[DFT-HSE06] zincblende GaP, substitutional germanium on the phosphorus site, charge 0, spin 1/2, about C1 symmetry, nucleus: P with 4 Ga at 2.35 to 2.37 Å, 3.91 Å from the atom with the most spin (remark: sensitive to the k-mesh; the isotropic part lacks core polarization): eigenvalue of A(³¹P) closest to zero = 0.20 MHz, ³¹P principal hyperfine coupling constant (intermediate in magnitude) = 2.29 MHz, largest-magnitude eigenvalue of A(³¹P) = 62.3 MHz